Within r2SCAN meta-GGA, an O atom (bonded to 1 In and 3 Ga; 2.39 Å from the defect) at an O vacancy (charge 0; the missing O was bonded to 1 In and 2 Ga; nearest metals In at 1.4 Å, Ga at 1.5 Å, Ga at 2.5 Å, In at 3.4 Å and Ga at 3.6 Å) in amorphous In-Ga oxide (In:Ga = 1:5) (remark: such values missed their lab check; a learned potential made the glass) is found to have a ¹⁷O C_Q of 3.85 MHz and a quadrupole asymmetry parameter η of 0.71.